Computed values

[r²SCAN+D3(BJ)] 2H-SnS2 (No. 164), free-standing 2D crystal, number of layers: 4: electron affinity = 5.21 eV; vs measured: SnS2 (P-3m1): electron affinity = 4.2 eV
[r2SCAN] beta-GaSe (P63/mmc), sheet, 2 layers: electron affinity = 3.77 eV; vs measured: GaSe (phase not stated): electron affinity = 3.35 eV